Simulation summary

Ge2ZrTiO8 (space group No. 21) / hybrid DFT (HSE06) / computed largest spacing between adjacent energy levels near the Fermi level 4.568 eV / computed highest occupied to lowest unoccupied eigenvalue gap 4.568 eV
MgGeO3 (space group No. 12) / revPBE (remark: doubtful: it includes the strain energy of another functional's geometry) / heat of formation -1.87 eV/atom; vs measured: MgGeO3 (phase not stated): formation enthalpy = -1208.3 kJ/mol (298 K)
In3GaAsP3 (space group No. 6) / MACE-MPA-0+D3(BJ) (machine-learned potential) / shear modulus (VRH average) 28.41 GPa / Young's modulus E in the Hill approximation 75.07 GPa / mixing energy relative to In3GaP4 and In3GaAs4 in the Amm2 structure 2.977 meV atom⁻¹ / ν (Hill average) 0.321 / theoretical Vickers hardness (Hv, empirical model) 4.290 GPa / isotropic aggregate VP 4.736 km s⁻¹
Ir3In (space group No. 221), Zn dopant on an In site (ZnIn), 1 in 8 / BLYP / DOS within ~0.4 eV of EF 0.993 states/eV per atom
PtGe2 (space group No. 58), neutral Pt on the Ge site (PtGe), 24-atom cell, Ge-rich / WC (remark: doubtful: it includes the strain energy of another functional's geometry) / formation enthalpy 2.07 eV
LaAlO3 (space group No. 74), Bi dopant on a La site (BiLa), 1 in 8 / DFT (PBE) (remark: doubtful: it includes the strain energy of another functional's geometry) / substitutional energy 6.46 eV
WAlBi(1 0 0) surface (space group No. 107), 7.0 Å film / DFT (PBE) / work function φ 4.11 eV
TiMoN2 (space group No. 164), neutral B at an interstitial site (B_i), 36-atom cell / DFT (r2SCAN) / DOS within ~0.4 eV of EF 0.304 states/eV per atom
Zr5CN4 (space group No. 12) / DFT (PBEsol) / DOS within ~0.4 eV of EF 0.293 states/eV per atom
PbSiC2(11-20) surface (space group No. 160), 8.5 Å film / PBEsol+D3(BJ) / computed energy band gap 0.00 eV
Ba2LaNbO6 (space group No. 12), Cl dopant on an O site (ClO) (5-fold site), 16.7% Cl / PBEsol0 (remark: doubtful: the moment doesn't fit the electron count, so bands are partly filled on this k-mesh) / computed largest spacing between adjacent energy levels near the Fermi level 3.581 eV / computed highest occupied to lowest unoccupied eigenvalue gap 0.000 eV / net spin magnetization integrated over the cell 0.629 μ_B / highest spin moment of any atom 0.453 μ_B
W2Se3Te (space group Cm), neutral W-on-Te antisite, 24-atom cell / rVV10 (remark: doubtful) / net spin magnetization integrated over the cell 0.480 μ_B / highest spin moment of any atom 0.124 μ_B
NaLiAl2Se4 (space group No. 20), neutral F at an interstitial site (F_i), 32-atom cell, from the pure elements / DFT (LDA) (remark: doubtful: it includes the strain energy of another functional's geometry) / formation enthalpy -2.89 eV
marcasite-type OsP2(0 1 0) surface, 17.7 Å film / revTPSS / E_vac − E_CBM 4.87 eV
SnGeS2Se2 (space group No. 5) / GLLB-SC (remark: doubtful) / mh* (harmonic average over directions) 0.590 m0
corundum-type In2O3 (space group No. 167), neutral vacancy on the O sublattice (VO), 30-atom cell / DFT (PBE) / average displacement of first-nearest-neighbor atoms away from the defect site -0.051 angstrom / largest host-atom relaxation distance 0.205 angstrom